Computed values

* rock-salt TaC (space group Fm-3m), interstitial F, in the lowest form on its migration path: r2SCAN (remark: not checked against measurements) relaxation volume ΔV_rel 13.2 Å³
* carborundum (space group F-43m, no. 216), interstitial F at the Si-core 90° Lomer dislocation, Burgers vector 1/2⟨110⟩, line along ⟨110⟩, glide plane (001), core structure: 5/7 ring, one defect per 12.3 Å of line: HSE06 on r2SCAN geometries (remark: the same calculation in r2SCAN missed its lab check in Si; the crystal between the cell's cores is strongly sheared) defect–dislocation interaction energy at defect charge q = +1, with attraction counted as positive 4.83 eV
* gaseous Ti(CF3)Cl3, name: trichloro(trifluoromethyl)titanium: binary-encounter-Bethe (BEB) theory on G0W0 levels//ωB97X-D3(BJ) (remark: not checked against measurements) electron-impact total ionization cross section (TICS) at 100 eV 17.5 Å², electron-impact total ionization cross section (TICS) at 200 eV 14.6 Å², electron-impact total ionization cross section (TICS) at 500 eV 8.95 Å², electron-impact total ionization cross section (TICS) at 1000 eV 5.53 Å²
* monoclinic gallium sesquioxide, Na_Ga, Wyckoff position 4i, 6-fold coordinated by O, average bond length 1.99 Å: HSE06 (remark: a charge may not be stable; a further charge may be stable) maximum stable charge state 1 e
* freestanding anatase (I41/amd) TiO2 (101) slab with 6 cation layers, 2×1 surface cell, unpassivated surfaces, 1 Al_Ti and 1 F_O co-doping per 39 Å² supercell, dopants in the next-to-outermost cation layer: one-shot HSE06 on r2SCAN+rVV10 orbitals and geometries (remark: not checked against measurements; the k-mesh can miss a band edge) E_vac − E_VBM at the surface closest to the dopants 8.44 eV, VBM depth below the far-side vacuum level 8.38 eV
* the reaction Ir(C2H4)2(acac)* + O* → Ir(CH3C(O)CHC(CH2)O)(C2H4)2* + OH* on Ir(100), acac: acetylacetonate: harmonic transition-state theory on rev-vdW-DF2 (remark: this method missed its lab check on barriers; a bond is so stretched that an adsorbate may be little more than its pieces) common logarithm of the rate constant of the back reaction in s⁻¹ per site, at 300 °C and unit coverages -1.6
* Au substituting for Cu at the Σ5 (310)[001] symmetric tilt grain boundary in fcc Cu, one Au atom per 0.20 nm² of boundary, pulled along its normal at 0 K with the lateral lattice held, 40-site bicrystal 3.6 Å across at its narrowest with boundaries 12 Å apart, strain counted from the clean bicrystal's length, tension positive: RPBE normal stress at 16.5% strain 12.7 GPa, normal stress at 17.25% strain 12.9 GPa
* hafnium(IV) carbide (space group Fm-3m, no. 225), vacancy-mediated palladium diffusion, occupying the Hf lattice site, associated with a missing Hf atom: PBEsol on r2SCAN geometries (remark: not checked against measurements) binding energy of the solute–vacancy pair (positive values mean binding) 2.72 eV
* InAl3As4 (space group P-43m, no. 215), Si_i, alloy with an ordered atomic arrangement: r2SCAN (remark: the guest may have taken a host atom's site) net atomic charge of Si from Bader analysis, defect charge state +4 1.14 e
* InSb (F-43m) with Se on 6.25% of the Sb sites (9.0×10²⁰ cm⁻³), periodic array of neutral dopants, at the undoped r2SCAN+rVV10 lattice, no spin-orbit coupling: HSE06 on r2SCAN geometries (remark: not checked against measurements) ΔEV on doping (host-core aligned) -0.131 eV, unfolded spectral weight of the valence band maximum 94 %, VBM weight on Se 1.9 %, conduction-band shift ΔEc relative to the undoped crystal, aligned at the host cores -0.329 eV, conduction-band-edge spectral weight after doping 92 %, atom-projected weight of Se at the conduction band edge EC 2.8 %
* Ti2N (space group P42/mnm), In on N's site, rich limits set by the pure elements or spontaneous vacancies, ignoring other compounds: RPBE on r2SCAN geometries (remark: not checked against measurements) solution energy of In under Ti-rich conditions, relative to bulk In 5.84 eV, solution energy of In under N-rich conditions, relative to bulk In 9.39 eV
* 2H-MoS2:Re (P63/mmc, [Re] = 3.7×10²⁰ cm⁻³, 2% of Mo sites), non-SOC calculation, bulk layered phase, ordered array of charge-neutral dopants, undoped lattice constants from r2SCAN+rVV10: r2SCAN on r2SCAN+rVV10 geometries (remark: not checked against measurements) rms electron–impurity matrix element times supercell volume at momentum transfer 0.79 Å⁻¹, 0.01 eV from the band edge 27 eV Å³
* tellurobismuthite (dibismuth tritelluride), Ag_i, Δμi = 0 for all elements, relative to the elemental phases: rev-vdW-DF2 with HSE06 band edges (remark: a lower state may be missing; not checked against measurements) energy of defect formation with the Fermi level at the gap centre 0.35 eV, favored charge state for the Fermi level at the gap center 1 e
* a-Ta2O5 functionalized with OH at 4.7 groups/nm², surface O atom (bonded to H and Ta, and to Hf of the adsorbate; 0.9 Å below the adsorbate-free surface's top heavy atom) beside the adsorbed product of the step O-H* + O-Hf(NEtMe)3* → (O)2Hf(NEtMe)2* + HNEtMe (earlier: Hf(NEtMe)4 binds at O-H and loses NEtMe as HNEtMe), coverage 0.79 × 10¹⁴ cm⁻²: r2SCAN+rVV10 (remark: one small patch, and a learned potential made the glass; the surface is metastable, as it has a lower form; the product may have lower forms) O–H bond length 0.96 Å, O–Ta bond length 2.10 Å, surface–adsorbate O–Hf bond length 2.14 Å
* freestanding (111)-oriented Hf0.5Zr0.5O2 thin film 10 cation layers thick, cut from the ferroelectric orthorhombic Pca2_1 phase, spontaneous polarization along c, Hf/Zr/Hf/Zr plane sequence, 4 H2O/45 Å² adsorbed on each face, 1 H⁺/45 Å² shifted from the + face to the − face: PBEsol on r2SCAN+rVV10 geometries (remark: not checked against measurements) γ_surf (mean of both faces, relative to the crystal and free H2O at 0 K) -0.40 J m⁻², energy above the monoclinic bulk (space group P21/c), with H2O referenced to the free molecule at 0 K -1.2 meV per cation, bulk energy of the parent phase with respect to monoclinic P21/c bulk 55.2 meV per cation, change in total energy per cell when the adsorbate-free film takes up H2O (negative if stabilizing) -10.743 eV
* clean p(2×2)-reconstructed Ge(100) surface with asymmetric (buckled) dimers after uptake of 1.6 I atoms/nm², removal of one surface atom as GeI2(g), 1.28 nm² surface cell: r2SCAN+rVV10 (remark: not checked against measurements; an upper bound) removal energy at the easiest site found, with any ligands taken from the surface 4.22 eV